Simulation summary

Q: What does r²SCAN give for the point defect N_i in luzonite Ga0.75Al0.25As [P-43m, no. 215] (chemically ordered alloy)?
A: The nearest-neighbor N-As distance (charge state 0) is 1.81 Å and the nearest-neighbor N-Al distance (charge state -1) is 1.83 Å.